Simulation summary

formula	symmetry	case	theory	remark	result	lab value
discandium trisulfide	Fddd, No. 70	Pt dopant on a Sc site (site 1 of 2), substituted fraction x = 1/16	r2SCAN	doubtful	calculated widest DOS gap near the Fermi level E_F 0.920 eV	undoped Sc2S3 (Fddd): band gap 2.8 eV
Mg-Ta-Rh compound MgTaRh2	I4/mmm, No. 139	neutral Rh vacancy, 32-atom supercell	r2SCAN	-	electronic DOS in a window of about ±0.4 eV centered on the Fermi energy 0.390 states/eV per atom	-
titanium nickel antimonide TiNi12Sb3	P4/mmm, No. 123	-	HSE06	-	electronic DOS in a window of about ±0.4 eV centered on the Fermi energy 0.425 states/eV per atom; isotropic shear modulus μ (Hill approximation) 69.23 GPa; VRH Young's modulus 185.5 GPa; C11 276.0 GPa; C12 141.9 GPa; C13 160.3 GPa	-
Na3Ba2CaSb2Bi	Amm2, No. 38	-	PBEsol	-	CBM effective mass 0.31 m_e	-
PdTeSe (0 1 0)	P2_1/m, No. 11	11.7 Å thick	HSE06	-	calculated electronic band gap 0.00 eV	-
Hf-Pd-Ni-Al compound HfPdNiAl	P6_3mc, No. 186	Cu dopant on a Ni site, substituted fraction x = 1/8	r2SCAN	-	electronic DOS in a window of about ±0.4 eV centered on the Fermi energy 0.484 states/eV per atom	-
Hf4RuZn3	P4/mmm	(110) surface, 11.5 Å film	HSE06	-	calculated electronic band gap 0.00 eV	-
MgZnO2	Pmc21	N substituting for O (next to 3 Mg and 1 Zn), 1 in 16	r2SCAN	-	energy of substitution 5.69 eV	-
TaSn2S4Se2	C2/m, No. 12	-	r²SCAN+D3(BJ)	-	atomic volume 23.5 A^3/atom	-
Y-Cu-Bi compound Y6CuBi2	P31m, No. 157	neutral Cu on the Y site (14-fold site), 27-atom supercell	PBEsol	doubtful: two programs disagree under PBEsol	electronic DOS in a window of about ±0.4 eV centered on the Fermi energy 1.146 states/eV per atom; net spin magnetic moment per cell 4.066 μB	-
scandium cobalt silicide Sc2Co2Si	Immm, No. 71	-	LDA	-	electronic DOS in a window of about ±0.2 eV centered on the Fermi energy 0.932 states/eV per atom	-
D022 WNi3 (1 0 0)	-	7.1 Å thick	PBEsol	-	E_surf 3.02 J/m²	-